Computed values

According to r2SCAN ΔSCF on r2SCAN+rVV10 geometries, an N atom (bonded to O of the surface) of reacted NF3 (split into NO (with O from the slab, with no bond to the surface) and 3 × F (on Ga)) on bare (010)-oriented β-Ga2O3 surface (adsorbate coverage of 0.73 per nm²) (remark: not checked against measurements; the surface is metastable, as it has a lower form; other products may be lower; less sure, as electrons probably drifted into a level that the hole pulls down; functionals disagree widely) has a N 1s chemical shift referenced to the nitrogen atom bonded to 3 F in the free NF3 molecule of -4.73 eV and a screening contribution to the N 1s binding energy shift with respect to N bound to 3 F atoms in gaseous NF3 of -3.78 eV.
According to RPBE on rescaled r2SCAN geometries, an added helium atom in amorphous WSi2 (one supercell, rate-limiting saddle of the lowest-barrier percolating path, W at 2.05 Å and Si at 2.21 and 2.36 Å nearby, without ZPE) (remark: not checked against measurements; a most stable site has a host atom moved to another place, and a lower one may have been missed; for H in metallic glasses such barriers are mostly above the measured ones; a learned potential made the glass) has an activation energy for diffusion of 2.52 eV.
According to r2SCAN+rVV10, a single Pt adatom on monolayer h-BN under 3% of biaxial tension has a d(ad–N), shortest, most stable site of 1.99 Å, an adatom height at the lowest-energy site, relative to the outermost atom of the clean surface of 1.99 Å, a QTAIM (Bader) charge at the minimum-energy site of -0.09 e and an abs(ms) of the adatom from Hirshfeld partitioning, lowest-energy adsorption site of 0.00 Bohr magnetons.
At the CCSD(T)//ωB97X-D3(BJ) level, the gas-phase dissociative electron attachment e⁻ + InMe2(dmp) → InMe(dmp)⁻ + CH3 (dmp: 3-dimethylaminopropyl) (remark: not checked against measurements) shows a thermodynamic energy threshold E_thr at 0 K of 1.94 eV.
According to hybrid DFT (HSE06), an As dangling bond (backed by two Ga and one As) with Se in place of the As near the interface of Al2O3 on As-terminated GaAs(001) (1.2 Å into the GaAs from interface 2, the lower As-terminated (001) face of GaAs against Al2O3) (remark: one site in one model; not checked against measurements) has a passivation reaction energy (negative if exothermic) exchanging atoms with trigonal Se and grey As (Fermi level at mid-gap of GaAs) of -0.32 eV.
According to ωB97M-V/SMD//B3LYP-D4, Si-Si oxidation in the SiH2F-SiH3 silicon cluster model by H2SO5(aq) (3 additional explicit water molecules, 1 M preassociated etchant, stepwise oxidation) (remark: this method missed its lab check) has a ΔG‡ at 25 °C (maximum rise in G from the reactants or any prior minimum) of 91.7 kJ mol⁻¹ and a log10 k (Eyring, per bond, k in s⁻¹, 25 °C, 1 M preassociated etchant) of -3.3.
At the r2SCAN on HSE06 geometries level, Ca on Ga's site next to Si on Ga's site in wurtzite GaN in P63mc (charge +1, spin 1/2, about C1 symmetry, nucleus: Ga with 4 N at 1.94 to 1.95 Å, 3.38 Å from the atom with the most spin) shows a ⁶⁹Ga nuclear quadrupole coupling eQV_zz/h of -3.25 MHz and a site spin magnetisation (Voronoi-cell integration) of -0.002 electrons.
At the B3LYP-D4/C-PCM level, the fourth transition state in the aqueous cleavage of the Si-N bond of Si(NH2)2(OH)-N(SiH3)2 (a cluster model of silicon nitride) by F⁻ with NH4⁺ (3 further explicit waters, etchant at 1 mol/L, its parts already together, associative path; at this point: 2 H transfers) shows a silicon–nitrogen separation along the bond to the leaving group of 2.027 Å and an imag. freq. (abs. value) of 1027 cm⁻¹.
According to r2SCAN+rVV10, the band of the O-H stretch of weakly hydrogen-bonded OH bonded to Si (the lower in wavenumber of 2 such; 2 modes per cell) at the reacting site before the step O-H* + SiMe3(NMe2) → O-SiMe3* + HNMe2 on α-cristobalite SiO2(101) with 4.9 single silanols per nm² (1.6 nm² cell) (remark: such values missed their lab check in r2SCAN+rVV10) has a mean harmonic wavenumber weighted by IR intensity of 3697 cm⁻¹ and a harmonic wavenumber after deuteration (H → D) of 2693 cm⁻¹.
According to HSE06 on r2SCAN geometries, an O atom (bonded to 1 In and 2 Ga; 3.25 Å from the defect) at an O vacancy (charge 0; the missing O was bonded to 1 In and 2 Ga; nearest metals In at 1.7 Å, Ga at 1.8 Å, Ga at 2.8 Å, Ga at 3.1 Å and In at 3.3 Å) in amorphous In-Ga oxide (In:Ga = 1:2) (remark: such values missed their lab check; a learned potential made the glass; includes a lasting rearrangement of the glass) has a C_Q(¹⁷O) of 6.03 MHz.
At the DFT (r2SCAN) level, interstitial O near the interface of amorphous HfO2 on amorphous In2O3 (0.3 Å into the amorphous HfO2 from interface 2, bonded to 1 Hf + 2 O at charge +2, bonded to 3 Hf at charge -2, Fermi level at the VBM of amorphous In2O3, against O2 molecules) (remark: one site in one model; includes a wider rearrangement of the stack; its depth differs with its charge; not checked against measurements) shows an E^f (q = -2) of 2.69 eV.
According to DFT (r2SCAN), wurtzite AlN with Mg on 8.33% of the cation sites and Hf on 8.33% of the cation sites ((0001) film at -1% biaxial strain, one quasi-random Al40Mg4Hf4N48 cell, uniform polarization reversal through the layered hexagonal structure) (remark: not checked against measurements) has an energy barrier to polarisation reversal, ΔEb of 401.4 meV per formula unit, a total energy change on polarization reversal with the dopant configuration frozen of 5.4 meV per formula unit and a half the switched polarization along c of 129.6 μC/cm2.
According to ωB97M-V/SMD//B3LYP-D4, Si–N bond cleavage by aqueous HF2⁻ in the silicon nitride cluster model SiF3-NHSiH3 (1 M etchant, 4 more waters treated explicitly, associative channel) (remark: this method missed its lab check) has a complexation free energy at 25 °C (reactant complex minus separated reactants) of 25.3 kJ mol⁻¹, a free-energy difference at 25 °C (first intermediate, an adduct, minus separated reactants) of -19.7 kJ mol⁻¹, a G(INT2, adduct) − G(separated reactants) at 25 °C of -5.5 kJ mol⁻¹, a relative Gibbs energy of intermediate 3 (adduct, 25 °C, separated reactants = 0) of -55.6 kJ mol⁻¹, a Gibbs free energy of TS4 (Si–N cleavage and H transfer) relative to the separated reactants at 25 °C of -28.4 kJ mol⁻¹ and a relative free energy of the product complex (PC) at 25 °C, with the sum of the isolated reactants set to zero of -73.9 kJ mol⁻¹.
According to rev-vdW-DF2, SiH3N(CH3)2 adsorbed on the Si-terminated (111) face of C54-type TiSi2 after preadsorption of 8.8 Br atoms per nm² (A = 1.36 nm²) (remark: this method missed its lab check on clean surfaces; the surface itself rearranges; an adsorbed state may be short-lived; it may split as it lands; the layer has a lower arrangement that the search missed; may include a further rebuilding of the surface; the layer is metastable) has a ΔE_ads (negative for stable adsorption) of -0.47 eV.
At the hybrid DFT (HSE06) level, Sn_Ga near the a-HfO2/a-InGa3Zn2O8 interface (within a-InGa3Zn2O8, 0.4 Å beyond interface 2, first shell of 4 O) (remark: one site in one model; not converged with the cell's size; this method missed its lab check) shows a defect effective U parameter centered on charge state 0 of -0.48 eV.
At the r2SCAN+rVV10 level, monolayer MoS2 + 5.7 H/nm² adsorbed (cell area 1.40 nm²) (remark: a rebuilt layer, which a real surface needn't reach; its electronic state is in doubt) shows a mean Bader charge before the modification, lifted surface S bonded to 1 H of the added atoms of -0.66 e and an average Bader charge after modification on lifted surface S bonded to 1 added H of 0.03 e.
According to one-shot HSE06 on r2SCAN+rVV10 orbitals and geometries, a free-standing (111) film of 5 cation layers cut from monoclinic (P21/c) Hf0.5Zr0.5O2 (Hf and Zr in alternate planes, with 3 NH3 taken up on each face per 49 Å² cell) (remark: not checked against measurements; sensitive to the arrangement of H; the k-mesh can miss a band edge) has a mean ionization potential (IP) of the top and bottom surfaces of 5.23 eV and a depth of the conduction band minimum below the vacuum level, averaged over both faces of 0.69 eV.
According to transition-state theory on r2SCAN+rVV10, the reaction Si-O + H2S → Si-SH + H-O of one molecule with one Si-O bond in P-doped silica glass (PSG, atomic P/Si = 1/8, Si32P4O74 supercell) (one representative site, d(Si–O) = 1.62 Å, ∠Si–O–Si = 141°, attacked Si bound to 4 O, leaving O to 2 Si) (remark: not checked against measurements; the glass is a bond-switching model; other bonds change too; no tunnelling or back reaction) has a log10 of the attempt frequency in s⁻¹ at 900 °C, including the zero-point energy factor of 13.6.
At the r2SCAN + T-matrix level, a Li-on-Al substitution in AlN (neutral charge state, spin magnetic moment 2 μB) (remark: not checked against measurements; leaves out scattering by the defect's spin or reorientation; the change in the bonds probably reaches beyond the atoms calculated; rough, as its electronic state depends on the k-points) shows a first (lowest) phonon-scattering resonance frequency, from phase shifts, whether sharp or broad of 6.7 THz.
According to DFT-LDA, perovskite BaZrO3 with 2 substitutional Ga_Zr and 1 V_O in 8 formula units (most stable configuration found, relaxed to zero stress, Amm2, apc ≤ bpc ≤ cpc) (remark: not checked against measurements; includes local shifts around the defects) has a mean Zr polar displacement ⟨ua⟩ of 0.004 Å, a mean Zr polar displacement ⟨ub⟩ of 0.004 Å, an average c-axis polar displacement of zirconium atoms of 0.000 Å and an ionic polarisation (point-charge model, formal valences) of 0.6 μC/cm2.
At the harmonic transition-state theory on r2SCAN+rVV10//rev-vdW-DF2 level, the reaction IrCl3* → IrCl2* + Cl* on Ir(111) precovered with 21.3 B per nm² (1.03 nm² cell) (remark: the same calculation in rev-vdW-DF2 missed its lab check on clean surfaces' barriers; the barrier may be too high, as the path starts above the reactants' lowest state; the saddle has no imaginary mode on a rigid slab; the surface itself rearranges; the search may have missed a lower arrangement of the layer; may be too fast, as any rise to the separated fragments isn't counted) shows a log10 of the reaction probability per incident gas molecule at 300 °C of 0.0.
According to r2SCAN with semicore states, an O atom (bonded to 1 In and 3 Zn at 1.95 to 2.14 Å) in amorphous In-Zn mixed oxide with a molar In-to-Zn ratio of 1:1 (pristine structure from quench run 6) (remark: such values missed their lab check; a learned potential made the glass) has a C_Q(¹⁷O) of 1.50 MHz.
At the rev-vdW-DF2 level, the surface reaction SiH2Cl2* → SiHCl2* + H* on silicon-terminated CoSi2(111) precovered with 1.8 PF3/nm² (A = 1.12 nm²) shows a stretched Si-H bond length in the TS geometry (bond breaking) of 1.54 Å, a magnitude of the TS imaginary frequency with the slab atoms held fixed of 60 cm⁻¹, a net Bader charge of the adsorbate at the transition state of -0.02 e and a zero-point vibrational energy correction to the forward reaction barrier of -0.05 eV.
According to DFT (r2SCAN), an O vacancy in amorphous In-Ga-Sn-Zn oxide (In:Ga:Sn:Zn = 2:1:1:2) (Fermi level at the conduction band edge, relative to ½O2) (remark: a learned potential made the glass; not checked against measurements; some of its traps are shallow in r2SCAN, and may ionise in a larger cell) has a standard deviation of the defect formation energy across sites (q = 0) of 0.45 eV.